Simulation summary

compound  symmetry  system  functional  remark  result
gaseous MoCl3(NCMe)⁻  -  triplet, rearranged, anion of: (acetonitrile)trichloromolybdenum  ωB97M-V//ωB97X-D3(BJ)  the singlet is spin-contaminated, so the true gap may differ much  electronic energy of the singlet relative to the triplet 0.24 eV
GaN(0001) with 0.75 ML Cl (relative to top-layer Ga)  -  ligand transfer Cl* + Hhfac → hfac* + HCl, which hands hfac to a top Ga atom (originally bonded to 3 N and 2 Cl), lateral cell area of 1.05 nm²  HSE06-D3(BJ)//r²SCAN+rVV10  r2SCAN+rVV10 missed its lab check on barriers; a higher saddle may lie on the way; a lower path may exist; includes a rearrangement after desorption; the polar slab has an unscreened field  overall barrier (largest rise from any state to a later one, desorption included) 1.39 eV
Mo substituted for one N atom in the top plane of the N-terminated ε-TaN(10-11) surface  -  optimized geometry has Mo off its nominal site  r²SCAN+rVV10 on rescaled rev-vdW-DF2 geometries  the same calculation in rev-vdW-DF2 missed its lab check on pure metals  substitution energy (Mo taken from solid Mo, N returned to gaseous NH3 minus 3/2 H2) 4.01 eV
hydroxylated α-cristobalite SiO2(101) (single silanols, 4.9 OH/nm²)  -  band of the bend of OH bonded to Zn (one mode per cell) at the reacting site before the step Zn-O-H* + Hf(NMe2)4 → Zn-O-Hf(NMe2)3* + HNMe2 (earlier: ZnMe2 binds at O-H and loses Me as CH4, then H2O replaces the grafted group's Me with OH, releasing CH4), lateral cell size 1.6 nm²  PBEsol  such values missed their lab check in r2SCAN+rVV10  harmonic wavenumber 784 cm-1
zinc-blende GaP  F-43m  Mg on Ga's site next to N on P's site, charge -1, C3v symmetry, local vibrational mode: the highest of 3, 2-fold degenerate  r²SCAN  -  share of the mode's kinetic energy (on the defect's N) 0.92
substrate-free ZrO2 film 6 cation layers thick, cut parallel to the (101) plane of the tetragonal P42/nmc crystal  -  bare, 1 Al_Zr + 1 F_O per 45 Å² cell in the first subsurface cation layer, hkl on a = 3.6, b = 3.6, c = 5.2 Å  PBEsol on r²SCAN+rVV10 geometries  not checked against measurements  solution energy (taking up corundum and HF and giving off monoclinic ZrO2 and H2O) 0.001 eV per Al; change on doping in the vacuum-level step (face near the dopants minus far face) -0.04 eV
Ge(110) surface with each topmost Ge atom bonded to one H atom  -  etch step (*Ge)(*GeH)2GeH + H2(g) → (*GeH)2GeH2 + *GeH (H2 breaking the Ge-Ge back bond), periodic slab with a lateral area of 1.36 nm²  r²SCAN+rVV10  -  length of the new Ge-H bond in the product (shorter of two) 1.53 Å; length of the new Ge-H bond in the product (longer of two) 1.54 Å
amorphous TiSi2O6 with one added Ni atom  -  defect charge +3, E_F at mid-gap, mean over cells (lowest-energy site in each)  r²SCAN+rVV10 on r²SCAN geometries  not checked against measurements; a learned potential made the glass; the glass settled further in some cells; charge or spin leaves the guest in some cells; an electronic state is unsure  solution energy (against bulk Ni) 2.76 eV; solution energy (against a free Ni atom) -2.09 eV
o-hafnium oxide  Pca21, orthorhombic  N-on-O substitution paired with a N-on-O substitution, charge +3, spin 1/2, on the O site with 3 Hf at a mean 2.10 Å and the O site with 4 Hf at a mean 2.18 Å, about C1 symmetry, nucleus: Hf with 6 O at 1.96 to 2.35 Å and 2 N at 2.21 to 2.70 Å, 2.7 Å from the atom with the most spin  HSE06  the electron may be partly the host's own  net spin on the atom (in its Voronoi cell) 0.030 electrons; net s spin on the atom (in its PAW sphere) 0.002 electrons; net p spin on the atom (in its PAW sphere) 0.004 electrons; net d spin on the atom (in its PAW sphere) 0.025 electrons
amorphous multicomponent oxide with In, Ga and Zn cations in a mole ratio of 10:1:1  -  In atom (bonded to 6 O; 3.32 Å from the defect) at interstitial H (charge +1; as a hydroxyl; nearest metals In at 2.6 Å, Ga at 2.7 Å, In at 2.7 Å, In at 3.3 Å and In at 3.4 Å)  r²SCAN  not checked against measurements; a learned potential made the glass; includes a lasting rearrangement of the glass; without the cell's charged background, about 0.2 eV higher per unit of positive charge; with the core hole its sign may differ  initial-state In 1s binding-energy shift (relative to its element's mean in the defect-free film) 0.17 eV; initial-state In 1s binding-energy shift (relative to the same atom without the defect) 0.12 eV
diamond cubic Si  Fd-3m  In on Si's site next to interstitial C, net spin 1 μB at charge 0 and 0 μB at charge -1  HISS  such values missed their lab check  emission width at 0 K (electron capture at charge 0) 0.15 eV; emission width at 0 K (hole capture at charge -1) 0.15 eV
V_O with added N near the a-SiO2/a-InGaZnO4 interface (model 2)  -  0.5 Å into the a-InGaZnO4 from interface 1  HISS  one site in one model; shallow levels aren't counted; the passivant doesn't stay bonded at the defect; includes a wider rearrangement of the stack; a more oxidized form may be more stable; a charge that is stable in HSE06 wasn't tried in r2SCAN  stable charge with the Fermi level at the VBM of amorphous InGaZnO4 5 e
oxidation of the Si–Si bond in the silicon cluster model SiF3-SiH2SiH3 by HO2⁻ in aqueous solution  -  3 additional explicit water molecules, 1 M etchant, stepwise oxidation, alternative to the lowest pathway found  PBE0-D3(BJ)/SMD//B3LYP-D4  this method missed its lab check; rough, as a constrained structure stands in for a saddle  Gibbs energy barrier at 25 °C (largest rise from the reactants or any minimum reached first) 31.6 kJ/mol
Pca2₁ HfO2 with Al on 6.25% and Mo on 3.12% of the cation sites  -  stress-free, one Hf29Al2MoO64 SQS, monodomain, 1 = long axis, 3 = polarization direction with fluorite as the nonpolar reference  LDA  not checked against measurements  elastic constant C44 89 GPa; elastic constant C55 88 GPa; elastic constant C66 127 GPa
Mo(110) (clean surface)  -  C atom (bonded to 3 C, and to Mo of the surface) of intact adsorbed Ru(EtCp)2, coverage = 0.89/nm2  r²SCAN ΔSCF on r²SCAN+rVV10 geometries  its lab check passed, but had no case like this; partly dissociated, with a bond stretched by over 18%  core-level C 1s binding energy (from the Fermi level, calibrated to one measured line) 284.56 eV
carbon (C)  Fd-3m, cubic  Cr at a substitutional site, charge 0, spin 1, about Td symmetry, nucleus: Cr with 12 C at 1.78 to 2.57 Å, part of the defect and with the most spin  r²SCAN on HSE06 geometries  not checked against measurements  quadrupole coupling eQVzz/h of ⁵³Cr 0.00 MHz
clean GaAs(001)-c(4×4)β, strained by +3.0% in its plane  -  neutral Al atom on Ga's site, 1.35 nm² slab cell  HSE06-D3(BJ)//r²SCAN+rVV10  r2SCAN+rVV10 missed its lab check  segregation energy from the ninth atomic layer to the third atomic layer (negative if favourable) 0.03 eV; segregation energy from the ninth atomic layer to the fifth atomic layer (negative if favourable) -0.01 eV; segregation energy from the ninth atomic layer to the seventh atomic layer (negative if favourable) 0.00 eV
Ga2O3 (amorphous)  -  Ga atom (neighbours O at 1.86, 1.88, 1.95 and 2.17 Å; H at 1.67 Å; nearest metal Ga at 2.94 Å; 1.67 Å from the defect) at an O vacancy holding one H (charge -1; as H on metal; the missing O was bonded to 3 Ga; nearest metals Ga at 1.9 Å, Ga at 2.0 Å, Ga at 2.2 Å, Ga at 3.0 Å and Ga at 3.2 Å)  HSE06 ΔSCF on r²SCAN geometries  not checked against measurements; a learned potential made the glass; metals trap two of the electrons; without the cell's charged background, about 0.2 eV higher per unit of positive charge  core-level Ga 2p binding-energy shift (relative to its element's mean in the defect-free film) -0.36 eV
(-111)-oriented monoclinic ZrO2 after surface hydroxylation (4.5 × 10¹⁴ OH/cm² in bridging sites)  -  Ta atom (in Cl4Ta; bonded to 4 Cl, and to 2 O of the surface) of the adsorbed product of the step O-H* + TaCl5 → O-TaCl4* + HCl, coverage = 0.75/nm2  PBEsol ΔSCF on r²SCAN+rVV10 geometries  not checked against measurements; the product may have lower forms; less sure for a transition metal in a compound  core-level Ta 4f7/2 binding-energy shift (relative to Ta bonded to 5 Cl in gaseous TaCl5) -2.83 eV
Si–N bond cleavage in Si(NH2)(OH)2-NH2 (a silicon nitride cluster model) by OH⁻ with N(CH3)4⁺ in aqueous solution  -  3 extra explicit H2O, [preassociated etchant] = 1 M, associative mechanism  PBE0-D3(BJ)/SMD//B3LYP-D4  this method missed its lab check; the change with temperature is unreliable; ωB97M-V's Si-N barriers are far below those from measured etch rates  log10 of the Eyring rate per bond in s⁻¹ (80 °C, 1 mol/L of preassociated etchant) 3.7
elementary step Ir(cod)(ads) → Ir(ads) + cod(ads) on Ir(100)  -  cod: 1,5-cyclooctadiene  optB88-vdW//rev-vdW-DF2  the same calculation in rev-vdW-DF2 missed its lab check; a much lower path may exist; no saddle was found on the path  energy of the proposed path's top above the adsorbed reactant 1.33 eV
gas-phase dissociative electron attachment e⁻ + TiF4(NCMe) → TiF3(NCMe)⁻ (rearranged) + F  -  NCMe: acetonitrile  ωB97M-V//ωB97X-D3(BJ)  not checked against measurements  thermochemical threshold energy at 0 K 3.42 eV
amorphous SiBCN with 8% H (modelled as Si28B24N54C8H10)  -  reaction B-N + CH3OH → B-OCH3 + H-N of one molecule with one B-N bond, at one 1.45 Å bond picked for a low transition state, with the attacked B bonded to 3 N, and the leaving N to 1 H and 2 B at angles of 104° and 118° to the bond, with the molecule beside it, before it reacts  r²SCAN+rVV10  the glass is a bond-switching model  Bader charge of the attacked B 2.30 e; Bader charge of the leaving N -1.95 e; Bader charge of the molecule's O -1.28 e; Bader charge of the transferred H 0.64 e
defect complex V_O + 2 H near the heterointerface of an amorphous HfO2 film on amorphous SiO2  -  2.7 Å into the a-HfO2 from interface 1  HISS  one site in one model; includes a wider rearrangement of the stack; a lower structure may be missing; not checked against measurements  binding energy (positive if bound) relative to 2 free H atoms (charge +2 before and after) 4.91 eV; binding energy (positive if bound) relative to 2 free H atoms (Fermi level at mid-gap of amorphous HfO2) 4.91 eV